Simulation summary

1. LiNaH4N2 (Fdd2): PBE+D3(BJ) (remark: doubtful: it includes the strain energy of another functional's geometry) formation enthalpy -0.48 eV per atom
2. CoAl4 (I4/m): optB88-vdW (remark: doubtful: it includes the strain energy of another functional's geometry) formation enthalpy -0.16 eV per atom; vs measured: CoAl4 (γ): formation enthalpy -161 kJ/mol